[HSE06 ΔSCF on r2SCAN geometries] monoclinic hafnium(IV) oxide, Zr–H defect pair (Zr_Hf–Hᵢ), charge -1, atom: Hf with 1 H at 2.00 Å and 7 O at 2.05 to 2.30 Å, 2.0 Å from the defect (remark: such values missed their lab check, which had only other elements; the frozen core may make Hf's shifts 10 to 20% too large): Hf 4f binding energy shift with respect to the pristine bulk = -0.55 eV
[PBEsol ΔSCF on HSE06 geometries] Hf₀.₅Zr₀.₅O₂/SiO₂ bilayer on (001) silicon, Hf atom (bonded to 6 O at 1.95 to 2.48 Å; 0.8 Å into the amorphous SiO2 from the SiO2/Hf0.5Zr0.5O2 interface nearest the channel's lower face) in a stack (remark: atoms' shifts narrowly missed their lab check; one small model of the interface; a final state kept from drawing electrons into an empty level; the frozen core made Hf's shifts 21% too large in test molecules; includes this model's interface dipole): Hf 4f core-level shift with respect to the mean binding energy in the a-Hf₀.₅Zr₀.₅O₂ interior = 0.56 eV, Hf 4f binding energy shift without final-state screening, measured from the average line inside the amorphous Hf₀.₅Zr₀.₅O₂ = 0.30 eV, Hf 4f final-state shift vs. the mean BE inside the a-Hf₀.₅Zr₀.₅O₂ layer = 0.26 eV
[HSE06 ΔSCF] amorphous HfO₂ film on amorphous SiO₂, Hf atom (bonded to 6 O at 1.95 to 2.59 Å; 4.6 Å from the defect's centre; 1.7 Å into the amorphous HfO2 from the interface) at interstitial H (charge +1; 1.7 Å into the amorphous SiO2 from the interface) in a stack (remark: atoms' shifts narrowly missed their lab check; one small model of the interface; the frozen core made Hf's shifts 21% too large in test molecules): ΔBE(Hf 4f) vs. the interior mean of defect-free amorphous HfO₂ = 0.50 eV
[HSE06 ΔSCF on r2SCAN geometries] ordered Hf₀.₅Zr₀.₅O₂ in Pc, O-site vacancy (V_O), polar orthorhombic phase, Hf and Zr in alternate (001) planes, charge -2, on the O site with 2 Hf at 2.13 to 2.25 Å and 2 Zr at 2.13 to 2.26 Å, atom: Hf with 6 O at 2.06 to 2.25 Å, 2.1 Å from the defect (remark: such values missed their lab check, which had only other elements; the frozen core may make Hf's shifts 10 to 20% too large): Hf 4f binding energy shift with respect to the pristine bulk = -1.86 eV
[PBEsol ΔSCF on r2SCAN geometries] amorphous HfO₂ sandwiched between TiN(001) electrodes with 5.2 additional O atoms/nm², Hf atom (bonded to 6 O at 1.96 to 2.20 Å and 1 N at 2.57 Å; 2.1 Å from the defect's centre; 2.5 Å into the amorphous HfO2 from the electrode's outer plane) at an O vacancy (2.1 Å into the amorphous HfO2 from the electrode's outer plane) in a stack (remark: atoms' shifts narrowly missed their lab check; one small model of the interface; the stack has a lower, rebuilt form; includes a wider rearrangement of the stack; atoms move off their sites; the frozen core made Hf's shifts 21% too large in test molecules): XPS binding-energy shift of Hf 4f from the same atom's defect-free value = -0.23 eV, initial-state component of the Hf 4f CLS vs. the same atom in the defect-free cell = -0.23 eV, core-hole screening contribution to the Hf 4f shift with respect to the same atom in the absence of the defect = 0.00 eV
[HSE06 ΔSCF] HfO2/SiO2 on Si(110), Hf atom (bonded to 5 O at 1.94 to 2.12 Å; 0.5 Å into the amorphous SiO2 from the SiO2/HfO2 interface nearest the channel's lower face) in a stack (remark: atoms' shifts narrowly missed their lab check; one small model of the interface; a final state kept from drawing electrons into an empty level; the frozen core made Hf's shifts 21% too large in test molecules; includes this model's interface dipole): Hf 4f core-level shift with respect to the mean binding energy in the a-HfO₂ interior = -0.10 eV
[PBEsol ΔSCF on HSE06 geometries] amorphous HfO₂ film on amorphous Al₂O₃, Hf atom (bonded to 6 O at 1.98 to 2.65 Å and 1 Al at 2.90 Å; 1.8 Å from the defect's centre; 0.3 Å into the amorphous HfO2 from the interface) at an O vacancy (charge 0; 0.5 Å into the amorphous Al2O3 from the interface) in a stack (remark: atoms' shifts narrowly missed their lab check; one small model of the interface; the frozen core made Hf's shifts 21% too large in test molecules): ΔBE(Hf 4f) vs. the interior mean of defect-free amorphous HfO₂ = 0.10 eV, Hf 4f ΔBE (initial-state part, ref. mean BE inside a-HfO₂ without the defect) = 0.29 eV, total minus initial-state Hf 4f BE shift, both measured from the mean line inside the amorphous HfO₂ with the defect absent = -0.19 eV
[r2SCAN ΔSCF] monoclinic HfO2(001) between Ti3AlC(001) electrodes, Hf atom (bonded to 5 O at 2.03 to 2.35 Å and 1 Al at 3.03 Å; bonded to the added O; 2.6 Å into the monoclinic HfO2(001) from the electrode's outer plane) at interstitial O (2.1 Å into the monoclinic HfO2(001) from the electrode's outer plane) in a stack (remark: atoms' shifts narrowly missed their lab check; one small model of the interface; includes a wider rearrangement of the stack; the stack's own moments are left out; without the defect, a final state screened by an electron from the metal, up to 1 eV under the poorly screened one; a final state screened by an electron from the metal, up to 1 eV under the poorly screened one; the frozen core made Hf's shifts 21% too large in test molecules): XPS binding-energy shift of Hf 4f from the same atom's defect-free value = 0.11 eV
[PBEsol ΔSCF on HSE06 geometries] (100)-oriented orthorhombic Hf₀.₅Zr₀.₅O₂ on amorphous SiO₂, Hf atom (bonded to 6 O at 1.97 to 2.30 Å; 2.1 Å from the defect's centre; 4.0 Å into the orthorhombic Hf0.5Zr0.5O2 from the interface) at an O vacancy (charge 0; 5.7 Å into the orthorhombic Hf0.5Zr0.5O2 from the interface) in a stack (remark: atoms' shifts narrowly missed their lab check; one small model of the interface; the alloy is an ordered stand-in; the frozen core made Hf's shifts 21% too large in test molecules): core-level Hf 4f binding-energy shift (relative to the mean line inside the orthorhombic Hf0.5Zr0.5O2 without the defect) = -0.65 eV, initial-state part of the Hf 4f shift (relative to the mean line inside the orthorhombic Hf0.5Zr0.5O2 without the defect) = -0.35 eV, Hf 4f core-level shift due to final-state effects, taking as reference the mean line inside the defect-free orthorhombic Hf₀.₅Zr₀.₅O₂ film = -0.30 eV
[PBEsol ΔSCF on HSE06 geometries] amorphous HfO₂ film on amorphous In₂O₃, Hf atom (bonded to 7 O at 2.04 to 2.36 Å; 0.7 Å into the amorphous HfO2 from the interface) in a stack (remark: atoms' shifts narrowly missed their lab check; one small model of the interface; the frozen core made Hf's shifts 21% too large in test molecules): Hf 4f core-level shift with respect to the mean binding energy in the a-HfO₂ interior = 0.05 eV, Hf 4f binding energy shift without final-state screening, measured from the average line inside the amorphous HfO₂ = 0.13 eV, Hf 4f final-state shift vs. the mean BE inside the a-HfO₂ layer = -0.08 eV
[LAK ΔSCF on r2SCAN geometries] monoclinic HfO2(010) between Pt(111) electrodes, Hf atom (bonded to 7 O at 2.06 to 2.29 Å; 5.1 Å into the monoclinic HfO2(010) from the electrode's outer plane) in a stack (remark: atoms' shifts narrowly missed their lab check; one small model of the interface; the shift's zero is unsure by a few tenths of an eV; the frozen core made Hf's shifts 21% too large in test molecules): ΔBE(Hf 4f) vs. the mean in monoclinic HfO₂(010) at 3–5.5 Å from the metal = 0.29 eV
[HSE06 ΔSCF] amorphous HfO₂ film on amorphous In₃GaZn₂O₈, Hf atom (bonded to 5 O at 1.90 to 2.10 Å; 4.5 Å from the defect's centre; 1.6 Å into the amorphous HfO2 from the interface) at an O vacancy with added H (charge +3; 0.3 Å into the amorphous HfO2 from the interface) in a stack (remark: atoms' shifts narrowly missed their lab check; one small model of the interface; includes a wider rearrangement of the stack; atoms move off their sites; the passivant doesn't stay bonded at the defect; the frozen core made Hf's shifts 21% too large in test molecules): ΔBE(Hf 4f) vs. the interior mean of defect-free amorphous HfO₂ = 0.51 eV